[DFT (r2SCAN)] Ru (P63/mmc), ordered Ge-for-Ru substitution (1 per 16 Ru sites), cell formula Ru15Ge, SG P-6m2, charge 0 (remark: good to about 1 Å³): volume change per Ge atom (from the pure host) = 1.0 Å³